r2SCAN predicts that an O atom (bonded to 2 In and 1 Ga; 3.37 Å from the defect) at an O vacancy holding one H (charge -1; as H on metal; the missing O was bonded to 2 In and 1 Zn; nearest metals In at 1.4 Å, In at 2.4 Å, Zn at 2.6 Å, Ga at 3.1 Å and In at 3.7 Å) in low-density amorphous structure of InGaZnO₄ at 4.75 grams per cubic centimetre (remark: such values missed their lab check; a learned potential made the glass; metals trap two of the electrons, and in HSE06 such forms are almost never as stable as charge +1) has an electric quadrupole coupling constant C_Q of the O-17 nucleus of 5.01 MHz and an asymmetry parameter η of the electric field gradient tensor of 0.60.
PBEsol on r2SCAN+rVV10 geometries gives an isolated slab of 6 cation layers cut parallel to the (-201) plane of β-Ga₂O₃ (space group C2/m) (indices based on a 12.2 × 3.0 × 5.8 Å unit cell, 2×1 supercell, coverage of 2 HCl per 45 Å² on each side) (remark: not checked against measurements) a surface energy σ (mean of both faces, relative to the crystal and free HCl at 0 K) of -0.3 J/m^2, an energy relative to the bulk β (C2/m) phase and free HCl at 0 K of -65.3 meV per cation and a mean HCl uptake energy per molecule, relative to the adsorbate-free film (negative if downhill) of -1.672 eV.
PBEsol gives Nᵢ in hexagonal lanthanum sesquioxide (P-3m1) (ground-state configuration along the migration path) (remark: not checked against measurements) a relaxation volume in charge state -3 with the Fermi level at the valence band maximum of 15.2 Å^3 and a V_rel (q = -3, E_F = CBM) of 14.2 Å^3.
r2SCAN gives an O atom (bonded to 1 In, 1 Ga and 2 Zn; to 1 In and 2 Zn without the defect; 2.62 Å from the defect) at an O vacancy holding two H (charge 0; as two H on metals; the missing O was bonded to 2 In and 2 Zn; nearest metals In at 2.2 Å, In at 2.2 Å, Zn at 2.6 Å, Zn at 3.1 Å and In at 3.7 Å) in amorphous oxide with a metal composition of In:Ga:Zn = 2:1:2 (remark: such values missed their lab check; a learned potential made the glass; the sign means little, as η is near 1) an electric quadrupole coupling constant C_Q of the O-17 nucleus of -1.43 MHz and an asymmetry parameter η of the electric field gradient tensor of 1.
r2SCAN on r2SCAN+rVV10 geometries predicts that a surface O atom (bonded to 2 Hf, and to Hf of the adsorbate; 0.7 Å below the adsorbate-free surface's top heavy atom) beside the adsorbed product of the step O-H* + O-Hf(OMe)3* → (O)2Hf(OMe)2* + MeOH (earlier: Hf(OMe)4 monomer binds at O-H and loses OMe as MeOH) on hydroxylated monoclinic HfO2(-111), with 2.3 terminal OH and 2.3 bridging OH per nm² (coverage 0.76 per nm²) (remark: the product may have lower forms) has a ground-state Bader charge of O of -1.31 e and a net Bader charge of the core-ionized oxygen atom, core-hole charge included of -0.79 e.
r2SCAN gives a Zn atom (bonded to 5 O; 3.90 Å from the defect) at an O vacancy holding one H (charge -1; as H on metal; the missing O was bonded to 1 In, 1 Ga and 1 Zn; nearest metals Ga at 1.6 Å, In at 2.2 Å, Zn at 2.9 Å, In at 3.3 Å and In at 3.5 Å) in amorphous oxide with a metal composition of In:Ga:Zn = 5:1:6 (remark: such values missed their lab check; a learned potential made the glass; it may ionize in a larger cell; metals trap two of the electrons, and in HSE06 such forms are almost never as stable as charge +1) an electric quadrupole interaction constant C_Q(⁶⁷Zn) of -12.9 MHz and an asymmetry parameter η of the electric field gradient tensor of 0.38.
r2SCAN with spin–orbit coupling gives D022 tantalum trialuminide (after r2SCAN structural relaxation) a Sharvin conductance per unit area through the (001) plane of 0.0915 ×10¹⁵ S/m², a Sharvin conductance per unit area through the (100) plane of 0.0960 ×10¹⁵ S/m², a Sharvin conductance per unit area through the (110) plane of 0.0928 ×10¹⁵ S/m², a Sharvin conductance per unit area through the (101) plane of 0.0991 ×10¹⁵ S/m² and a Sharvin conductance per unit area through the (111) plane of 0.0954 ×10¹⁵ S/m².
r2SCAN predicts that Li on Ta's site in TaC (Fm-3m) (remark: not checked against measurements; may not be converged with the cell's size) has a defect formation energy of dissolved Li, chemical potentials fixed by bulk Li and bulk Ta of 1.27 eV.
HSE06-D3//r2SCAN+rVV10 predicts that ZnEt2 adsorbed on bare β-Si3N4(0001) (molecular adsorption, coverage 0.67 nm⁻²) (remark: not checked against measurements; the surface is metastable, as it has a lower form; at best metastable, as a reacted form is lower in r2SCAN+rVV10) has an adsorption energy E_ads (negative = exothermic) of -0.75 eV.
HSE06 on r2SCAN geometries predicts that an O atom (bonded to 4 In at 2.10 to 2.19 Å) in amorphous oxide with a metal composition of In:Ga:Zn = 10:1:1 (undefected host, quenched structure no. 3) (remark: such values missed their lab check; a learned potential made the glass) has an electric quadrupole coupling constant C_Q of the O-17 nucleus of -2.03 MHz.
r2SCAN with semicore states predicts that an O atom (bonded to 3 In and 1 Zn at 1.98 to 2.59 Å) in amorphous oxide with a metal composition of In:Ga:Zn = 3:1:2 (undefected host, quenched structure no. 2) (remark: such values missed their lab check; a learned potential made the glass) has an electric quadrupole coupling constant C_Q of the O-17 nucleus of 1.69 MHz.
harmonic transition-state theory on RPBE//rev-vdW-DF2 predicts that cyclo[C(C(C)(CH₂))CHCHCCHCH]* → cyclo[C(C(C)(CH))CHCHCCHCH]* + H* on Ru(10-11) has a log10 of the forward rate constant in s⁻¹ at 200 °C of 5.4, a log10 of the forward rate constant in s⁻¹ at 300 °C of 6.8, a log10 of the forward rate constant in s⁻¹ at 400 °C of 7.8 and a common logarithm of the rate constant of the back reaction in s⁻¹ per site, at 300 °C and unit coverages of 5.9.
HSE06 (partly with r2SCAN force constants) + T-matrix and Boltzmann transport predicts that Crᵢ in elemental silicon-I (charge state +1, 5 unpaired electrons, free-carrier scattering neglected, defect concentration 1 × 10²⁰ cm⁻³) (remark: the same calculation in r2SCAN missed its lab check on dopants that give free carriers; leaves out scattering by the defect's spin or reorientation) has a mean defect-induced phonon scattering rate at 1 THz of 0.11 ns⁻¹, a mean defect-induced phonon scattering rate at 1.5 THz of 0.72 ns⁻¹, a mean defect-induced phonon scattering rate at 2 THz of 3.5 ns⁻¹, a mean defect-induced phonon scattering rate at 3 THz of 100 ns⁻¹, a mean defect-induced phonon scattering rate at 4 THz of 110 ns⁻¹ and a mean defect-induced phonon scattering rate at 6 THz of 120 ns⁻¹.
r2SCAN predicts that Ti_W in wolfram (Im-3m) has a partial charge on titanium from Bader analysis of 1.28 e, a Ti site moment, m(Ti) of 0.0 μ_B, a trace of the relaxation volume tensor of -0.2 Å^3 and a closest Ti-W contact of 2.75 Å.
rev-vdW-DF2 predicts that solid Ti(C11H20N3)(iPr-guan)(NMe2)2 (C11H20N3 has SMILES CC(C)(C)n1ccn(C(C)(C)C)c1=[N-]) (molecular crystal, space group P212121, 4 formula units per primitive cell) (remark: this method missed its lab check on differences between like compounds; this functional's sublimation energies depend on the pseudopotentials) has an E_sub (no ZPE or thermal corrections) of 148.4 kJ mol⁻¹, a ΔH_sub(298 K) estimated as ΔE_static − 2RT of 143.4 kJ mol⁻¹, a crystal dissociation energy into unrelaxed monomers of 156.0 kJ mol⁻¹ and an energy of the gas-phase optimised molecule relative to the isolated molecule in its crystal conformation of -7.6 kJ mol⁻¹.
r2SCAN gives a free-standing 1.75 nm thick (0001) film of MoP (P-6m2) (11 atomic layers, both faces Mo-terminated, with 5.5 H atoms/nm² adsorbed in an ordered layer on the top face, 300 K, current along [1-100]) (remark: not checked against measurements) a ballistic Landauer conductance per width of 12.7 G₀/nm, a ballistic electrical conductance divided by cross-section area of 0.562 ×10¹⁵ S/m², a specific ballistic conductance (G/A) divided by its bulk value of 0.946, a conductivity ratio σ/σ_bulk assuming equal, constant relaxation times of 0.599 and a ballistic conductance normalised by that of the bare film for the same transport direction of 0.996.
RPBE//rev-vdW-DF2 gives the reaction Ir(EtCp)(cod)(g) + 3/2 Al(CH3)2Cl(g) → IrAl(s) + 1/2 AlCl3(g) + cyclo[C(CCH2)CHCHCHCH](g) + 4 C2H4(g) + 1/4 C2H2(g) + 5/2 CH3(g) (cod: 1,5-cyclooctadiene) (remark: this method missed its lab check, putting depositions too far uphill) an electronic energy change of the reaction, ΔE of 6.26 eV, a reaction Gibbs energy at 200 °C with all gaseous species at partial pressures of 1 bar of 1.18 eV, a reaction Gibbs energy at 300 °C with all gaseous species at partial pressures of 1 bar of 0.25 eV and a reaction Gibbs energy at 400 °C with all gaseous species at partial pressures of 1 bar of -0.67 eV.
r2SCAN+rVV10 gives non-polar orthorhombic (Pbcn) Hf0.5Zr0.5O2 with Ta on 3.12% of the cation sites and N on 1.56% of the anion sites (stress-free, one quasi-random Zr16Hf15TaO63N cell) an O effective coordination number of 2.9, a mean interatomic distance from O to its bonded neighbors of 2.087 Å, a N effective coordination number of 2.5 and a mean interatomic distance from N to its bonded neighbors of 2.004 Å.
rev-vdW-DF2 predicts that CHC-covered Ni-terminated δ-Ni₂Si(100), indexed with b < a < c (slab area 1.05 × 10⁻¹⁴ cm² per cell) has a work function Φ at 6.7 nm⁻² of 3.88 eV, an average QTAIM (Bader) charge per adsorbate at 6.7 nm⁻² of -1.00 e, a work function Φ at 7.6 nm⁻² of 3.70 eV and an average QTAIM (Bader) charge per adsorbate at 7.6 nm⁻² of -1.11 e.
PBEsol gives an N vacancy in a stack of amorphous HfO2 and amorphous SiO2 between TiN(001) electrodes with 1.7 more O per nm² (4.2 Å inside the electrode from interface 1 (with the amorphous HfO2), at a site bonded to 6 Ti, 8.6×10¹³ per cm²) (remark: one site in one model; not checked against measurements) a formation energy at the metal gate Fermi level, chemical potential from N₂ molecules of 2.69 eV.
ωB97M-V/SMD//B3LYP-D4 gives the splitting of the Ge-Ge bond by aqueous F⁻ in the GeH(GeH₃)F-GeH₃ cluster representing germanium (1 M etchant, 3 more waters treated explicitly, associative channel) (remark: this method missed its lab check) an E_el(reactant complex) − E_el(separated reactants) of -29.0 kJ mol⁻¹, a ΔE_elec of the first intermediate (adduct) vs. separated reactants of -49.0 kJ mol⁻¹, an electronic energy of the second transition state relative to the separated reactants (Ge-O forms and Ge-Ge breaks) of 54.8 kJ/mol, an electronic energy of the third transition state (hydrogen transfer) with respect to the separated reactants of 67.4 kJ mol⁻¹ and a ΔE_elec of the product complex vs. separated reactants of -48.2 kJ mol⁻¹.
r2SCAN predicts that Cu_Al–V_Al defect complex in Cu₃Al (Pmmn) (a < b setting) (remark: not checked against measurements; its lowest form is Cu vacancy plus 2 × Cu on Al's site) has a migration volume ΔV_m along [010] of 2.5 Å^3, a Vineyard attempt frequency along b of 5.6 THz and a modulus of the imaginary phonon frequency at the saddle-point configuration, jump along [010] of 2.5 THz.
ωB97M-V//ωB97X-D3(BJ) gives gaseous SnCl3(SMe) (name: trichloro(methanethiolato)tin) a Cl 3p component of the MO hosting the attached electron after geometry relaxation of the anion of 39 %, a Sn 5s component of the MO hosting the attached electron after geometry relaxation of the anion of 31 %, a Sn 5p component of the MO hosting the attached electron after geometry relaxation of the anion of 17 %, a S 3p component of the MO hosting the attached electron after geometry relaxation of the anion of 8 % and a root-mean-square orbital radius r_rms of the excess electron (relaxed anion) of 2.3 Å.
PBEsol predicts that the band of the O-H stretch of weakly hydrogen-bonded OH bonded to three In (the lower in wavenumber of 2 such; one mode per cell) at the reacting site after the step O-H* + HfCl4 → O-HfCl3* + HCl on hydroxyl-bearing (111) face of In₂O₃ (bixbyite structure) with 3.4 OH per nm² in bridging sites (computational cell 1.8 nm² in area) (remark: the product may have lower forms) has a bond length averaged over the stretching bonds of 0.994 Å.
HSE06 on r2SCAN geometries predicts that an O atom (bonded to 2 In and 1 Ga; 3.67 Å from the defect) at interstitial H (charge +1; as a hydroxyl; nearest metals In at 2.5 Å, In at 2.7 Å, In at 2.7 Å, In at 2.9 Å and In at 3.0 Å) in a-In-Ga-O (cation ratio In:Ga = 3:1) (remark: such values missed their lab check; a learned potential made the glass; includes a lasting rearrangement of the glass) has an electric quadrupole coupling constant C_Q of the O-17 nucleus of 5.66 MHz.
HSE06//r2SCAN+rVV10 predicts that the reaction OH(surface) + HCl(g) → Cl(surface) + H2O(g) on 4H-SiC(0001) surface with one OH on every topmost Si atom, after substitution of Cl for 6.1 OH per nm² (periodic surface cell, 0.98 nm² in area) (remark: r2SCAN+rVV10 missed its lab check on metals; on the hexagonally stacked one of this polytype's two terraces; the starting surface has a lower form) has a cumulative average reaction energy up to this coverage, starting from zero of 0.51 eV and an avg. reaction energy, initial coverage 3.1 nm⁻², final coverage as stated of 0.57 eV.
scalar-relativistic r2SCAN predicts that an isolated pair of neutral Cl and Tl atoms (lowest electronic state found, head-on collision, by centre-of-mass energy) (remark: not checked against measurements; lacks spin-orbit coupling, which matters here) has a closest-approach distance at 1 eV of 1.827 Å, a closest-approach distance at 3 eV of 1.758 Å, a closest-approach distance at 10 eV of 1.605 Å, a closest-approach distance at 30 eV of 1.389 Å and a closest-approach distance at 100 eV of 1.106 Å.
r2SCAN-D4//ωB97X-D3(BJ) predicts that gaseous Si(SiMe3)F3 (name: trifluoro(trimethylsilyl)silane) (remark: not checked against measurements; the ion is at best metastable; a dipole-bound anion wouldn't show in this basis) has an adiabatic electron affinity (AEA) of -0.32 eV.
optB88-vdW//rev-vdW-DF2 gives CH₃N(C)CH₂CNCH adsorbed on the Co(0001) surface (remark: the same calculation in rev-vdW-DF2 missed its lab check) an energy of formation from CH₄(g), NH₃(g) and H₂(g) of 6.46 eV.
ωB97M-V//ωB97X-D3(BJ) gives gas-phase dissociative attachment (e + Ru(CO)₃(PF₃) → PF₃⁻ + Ru(CO)₃) (remark: not checked against measurements) a 0 K thermochemical threshold energy of 2.05 eV.
r2SCAN predicts that B at the Rh(111)/bcc Ta(110) coincidence interface (site: most stable interstitial, area per solute: 0.75 nm², matched surface cells: 6:5, rotation: 19.5°, Ta strain: -0.4% and -2.4%) (remark: not checked against measurements; an idealized interface, with no sites tried inside the Ta) has a segregation energy relative to an interstitial site in bulk Rh (negative = favorable segregation) of -0.25 eV.
scalar-relativistic r2SCAN gives a pair of neutral Re atoms in vacuum (lowest electronic state found, classical scattering by the repulsive part of the potential, Re striking Re at rest, by laboratory energy) (remark: not checked against measurements) a −(1/N)(dE/dx)_n at E = 200 eV of 503 eV Å², a −(1/N)(dE/dx)_n at E = 600 eV of 1050 eV Å², a −(1/N)(dE/dx)_n at E = 2000 eV of 2150 eV Å² and a −(1/N)(dE/dx)_n at E = 6000 eV of 3830 eV Å².